Computed values

With r²SCAN, we obtain for intermetallic ZrFe2Zn20 in Fd-3m, No. 227 a mean Zr Bader volume of 15.6 Å3, a mean Fe Bader volume of 12.3 Å3 and a mean Zn Bader volume of 14.4 Å3.
Calculations on intermetallic ScAg2Ga in F-43m, No. 216 with r²SCAN yield a small-sphere absorption in water over the 400–700 nm range of 21 μm²/μm³ and a small-sphere absorption in water over the 700–1350 nm range of 5.2 μm²/μm³.